Computed values

According to PET-OMAD-S (machine-learned potential), TaW2B6 (R-3m) (remark: doubtful: the cell and its end members may not have kept one structure) has an energy of mixing from TaB2 and WB2 in the P6/mmm structure of -1.249 meV/atom.